Computed values

Sr2LuCr3O8 (P4/mmm) was studied in r2SCAN meta-GGA, where its largest local magnetic moment (spin contribution) equals 2.710 Bohr magnetons.